Simulation summary

DFT-PBE gives ordered TiGa₀.₂₅Al₀.₇₅ (space group Pmmm) (+1% biaxial strain parallel to (010)) a longest distance from Ga to its first shell of neighbours of 2.853 Å and a strain normal to the (010) plane of -0.680 %.

DFT-PBEsol gives Ga₃In₂P₂As₃ (space group Imm2) (pressurized to 2 GPa) a longest distance from Ga to its first shell of neighbours of 2.441 Å and a change in volume of -2.713 %.

DFT (LDA) predicts that ordered Ga₀.₇₅Al₀.₂₅Sb (space group Amm2) (uniaxial [010] strain of -1%) has a longest distance from Ga to its first shell of neighbours of 2.632 Å and a mean transverse strain of 0.249 %.

DFT-PBEsol predicts that ordered In₀.₇₅Ga₀.₂₅P (space group Amm2) (-0.75% biaxial strain parallel to (001)) has a longest distance from Ga to its first shell of neighbours of 2.426 Å and a strain normal to the (001) plane of 0.795 %.

DFT-PBE predicts that Al₃Ga₃N₅As (space group Cm) (+1% biaxial strain parallel to (010)) has a longest distance from Ga to its first shell of neighbours of 2.071 Å and a strain normal to the (010) plane of -0.862 %.

DFT-PBE predicts that Ga3AlAs4 (space group Amm2) (-3% uniaxial strain along [001]) has a longest distance from Ga to its first shell of neighbours of 2.491 Å and a mean transverse strain of 0.981 %.

DFT-PBE gives GaInAsSb (space group Pmm2) (pressurized to 4.5 GPa) a longest distance from Ga to its first shell of neighbours of 2.606 Å and a change in volume of -7.588 %.

DFT-PBEsol predicts that alpha-gallium (uniaxial [010] strain of +1%) has a longest distance from Ga to its first shell of neighbours of 2.791 Å and a mean transverse strain of -0.226 %.